Q: What does LDA give for WSSe (space group #8) (remark: doubtful)?
A: The electron effective mass is 0.47 m_0.

Q: What does LDA give for a freestanding sheet of MoSe2 (biaxial in-plane strain ε = +2.25%)?
A: The electron effective mass is 0.44 m_0.

Task: estimate the PBE+D3(BJ) result for Al4Se3S (space group P3m1).
Answer: electron effective mass 0.68 m_0

Task: estimate the LDA result for hexagonal BN (+2.25% [11-20]/[1-100] shear strain).
Answer: electron effective mass 0.51 m_0

Task: estimate the GLLB-SC result for ordered In0.5Ga0.25Al0.25N (space group #6) (uniaxially strained by +2% along [010]).
Answer: electron effective mass 0.15 m_0

Q: What does PBEsol+U give for Cd2SeSO8 (space group #38)?
A: The electron effective mass is 0.39 m_0.

Task: estimate the r2SCAN result for HfSi5N8 (space group #82) (keeping the HfGe5N8 lattice).
Answer: electron effective mass 0.32 m_0

Task: estimate the mBJ result for alpha-BiB3O6 (+1.5% (100) biaxial strain).
Answer: electron effective mass 1.25 m_0

Task: estimate the PBEsol result for Sr2HfSnO6 (space group P4/m) (remark: doubtful).
Answer: electron effective mass 0.37 m_0

Task: estimate the r2SCAN result for ordered Sn0.25Ge0.25Si0.5O2 (space group #71) (uniaxially strained by +1% along [100]).
Answer: electron effective mass 0.32 m_0

Task: estimate the PBE result for ordered BeZn0.5Cd0.5O2 (space group #6) (uniaxial ε_[100] = -1.5%, ε⊥ = 0).
Answer: electron effective mass 0.32 m_0

Task: estimate the r2SCAN result for a freestanding sheet of ordered VS0.5Se1.5 (remark: doubtful).
Answer: electron effective mass 0.64 m_0

Q: What does PBE give for Y2GeO5 (space group #15) (+1.6% (001) biaxial strain)?
A: The electron effective mass is 0.46 m_0.

Q: What does LDA give for InAsO4 (space group #152)?
A: The electron effective mass is 0.38 m_0.

Q: What does PBE+U give for MgTiO3 (space group Pm-3m)?
A: The electron effective mass is 0.31 m_0.

Q: What does PBEsol give for Zn5S3SeTe (space group Imm2)?
A: The electron effective mass is 0.13 m_0.

Q: What does PBEsol give for ordered SnS1.75Se0.25 (space group #156)?
A: The electron effective mass is 0.36 m_0.

Task: estimate the PBE result for a freestanding sheet of HfSnSeS3 (uniaxially strained in-plane by +1.6%, normal to a shortest lattice vector, remaining dimensions unchanged) (remark: doubtful: the gap is so narrow that the bands may be inverted).
Answer: electron effective mass 0.37 m_0

Task: estimate the PBE+D3(BJ) result for SnCl4 (space group #13).
Answer: electron effective mass 0.76 m_0

Task: estimate the RPBE result for PbGeSSe (space group #31) (+3% [001]/[100] shear strain).
Answer: electron effective mass 0.21 m_0

Q: What does PBEsol give for Al3P2As (space group #156) (+3.38% [11-20]/[1-100] shear strain)?
A: The electron effective mass is 0.32 m_0.

Task: estimate the r2SCAN+D3(BJ) result for BiNbC2 (space group #186) (P = 1 GPa).
Answer: electron effective mass 0.41 m_0

Task: estimate the GLLB-SC result for ordered Cd0.5Mg0.5Te (space group #156) (-0.8% (0001) biaxial strain).
Answer: electron effective mass 0.15 m_0

Q: What does PBEsol give for InVO4 (space group #88)?
A: The electron effective mass is 1.11 m_0.